At the r2SCAN + one-dimensional multiphonon theory with HSE06 coupling level, O_i in bixbyite indium sesquioxide (net magnetization 1 μB (q = -1), 0 μB (q = -2)) (remark: one charge is never the lowest (negative U); the host also self-traps holes; from an extrapolated curve; other routes probably dominate; such values missed their lab check badly, and real capture can be far faster) shows a σp (direct multiphonon, 300 K, q = -2) of 1.7e-15 cm².
At the HSE06 + one-dimensional multiphonon theory level, F_i in IGZO (InGaZnO4) (P2/m, No. 10) (no cation disorder, net spin moment 3 μB in charge state +2 and 2 μB in charge state +1, charge state +1 being a metastable configuration) (remark: the same atoms are lower as another defect; the carrier changes its orbital on the way; such values missed their lab check badly, and real capture can be far faster) shows a σp (direct multiphonon, 300 K, q = +1) of 5.8e-22 cm², a σp (direct multiphonon, 450 K, q = +1) of 1.9e-20 cm², a direct multiphonon hole capture coefficient at 300 K for the defect in charge state +1 of 4.7e-15 cm³/s and a local Arrhenius activation energy of the cross-section for capturing a hole at charge +1, near 300 K of 0.26 eV.
At the DD-r2SCAN + one-dimensional multiphonon theory with HSE06 coupling level, W_i in wurtzite gallium(III) nitride (μ_tot(q = +3) = 1 μB, μ_tot(q = +2) = 2 μB, q = +3 in a metastable atomic configuration) (remark: the carrier changes its orbital on the way; other routes probably dominate; depends on where the coupling is taken; such values missed their lab check badly, and real capture can be far faster) shows a direct nonradiative multiphonon electron capture cross section at T = 300 K, initial charge state +3 of 1.2e-23 cm².
At the HISS + one-dimensional multiphonon theory with HSE06 coupling level, a C_O-H_i pair in monoclinic hafnium dioxide (O sublattice position coordinated by 3 Hf atoms, mean separation 2.08 Å, total spin magnetization 0 μB (charge state +1), 1 μB (charge state 0)) (remark: it has rearranged away from the named sites; a lower electronic state was found; one charge is never the lowest (negative U); the carrier changes its orbital on the way; one vibration describes it poorly; from an extrapolated curve; other routes probably dominate; near or past the s-wave limit, so it only shows fast capture; such values missed their lab check badly, and real capture can be far faster) shows a direct nonradiative multiphonon electron capture cross section at T = 300 K, initial charge state +1 of 3.7e-15 cm².
At the HSE06 + one-dimensional multiphonon theory level, Ag_i in 4H-silicon carbide (P63mc, No. 186) (μ_tot(q = +2) = 1 μB, μ_tot(q = +1) = 0 μB, q = +1 in a metastable atomic configuration) (remark: from an extrapolated curve; such values missed their lab check badly, and real capture can be far faster) shows a σp (direct multiphonon, 300 K, q = +1) of 7e-18 cm², a σp (direct multiphonon, 150 K, q = +1) of 1.1e-18 cm², a σp (direct multiphonon, 450 K, q = +1) of 1.8e-17 cm², a direct multiphonon hole capture coefficient at 300 K for the defect in charge state +1 of 6.4e-11 cm³/s and a local Arrhenius activation energy of the cross-section for capturing a hole at charge +1, near 300 K of 0.06 eV.
According to r2SCAN + one-dimensional multiphonon theory with HSE06 coupling, As on Si's site in beta-Si3N4 (P63/m) (net spin 1 μB at charge 0 and 0 μB at charge -1, in a metastable form at charge 0) (remark: it has rearranged away from the named sites; one charge is never the lowest (negative U); from an extrapolated curve; other routes probably dominate; near or past the s-wave limit, so it only shows fast capture; such values missed their lab check badly, and real capture can be far faster) has a σp (direct multiphonon, 300 K, q = -1) of 5.1e-14 cm².
At the r2SCAN + one-dimensional multiphonon theory with HSE06 coupling level, a P_Si-V_O pair in quartz (silicon dioxide) (P3221, No. 154) (μ_tot(q = 0) = 1 μB, μ_tot(q = -1) = 0 μB, q = -1 in a metastable atomic configuration) (remark: such values missed their lab check badly, and real capture can be far faster) shows a direct nonradiative multiphonon electron capture cross section at T = 300 K, initial charge state 0 of 2.3e-15 cm².
According to r2SCAN + one-dimensional multiphonon theory with HSE06 coupling, a Se_Si-V_Si pair in silicon-I (net magnetization 2 μB (q = 0), 1 μB (q = -1)) (remark: the spin is unsure; one charge would lose its carrier to a band; from an extrapolated curve; other routes probably dominate; such values missed their lab check badly, and real capture can be far faster) has a σp (direct multiphonon, 300 K, q = -1) of 2.4e-23 cm².
At the r2SCAN + one-dimensional multiphonon theory with HSE06 coupling level, C on O's site in beta-Ga2O3 (C2/m) (on the O site with 3 Ga neighbours at a mean 1.91 Å, net spin 0 μB at charge +4 and 1 μB at charge +3, in a metastable form at charge +4) (remark: it has rearranged away from the named sites; one charge is never the lowest (negative U); an unsure charge correction; from an extrapolated curve; near or past the s-wave limit, so it only shows fast capture; such values missed their lab check badly, and real capture can be far faster) shows a direct nonradiative multiphonon electron capture cross section at T = 300 K, initial charge state +4 of 3.2e-13 cm².
At the r2SCAN + one-dimensional multiphonon theory with HSE06 coupling level, Mo on Zr's site in monoclinic ZrO2 (P21/c) (net spin 1 μB at charge +1 and 2 μB at charge 0) (remark: from an extrapolated curve; other routes probably dominate; such values missed their lab check badly, and real capture can be far faster) shows a direct nonradiative multiphonon electron capture cross section at T = 300 K, initial charge state +1 of 6.6e-18 cm².
According to HISS + one-dimensional multiphonon theory with HSE06 coupling, As_Ga in zinc-blende gallium(III) arsenide (net magnetization 0 μB (q = +2), 1 μB (q = +1)) (remark: from an extrapolated curve; other routes probably dominate; such values missed their lab check badly, and real capture can be far faster) has a direct nonradiative multiphonon electron capture cross section at T = 300 K, initial charge state +2 of 1.8e-24 cm².
According to r2SCAN + one-dimensional multiphonon theory with HSE06 coupling, Mn_La in hexagonal lanthanum(III) oxide (P-3m1, No. 164) (net magnetization 1 μB (q = +3), 2 μB (q = +2)) (remark: the spin is unsure; may be a broken-symmetry spin state; one charge would lose its carrier to a band; the host also self-traps holes; from an extrapolated curve; such values missed their lab check badly, and real capture can be far faster) has a σp (direct multiphonon, 300 K, q = +2) of 1e-21 cm².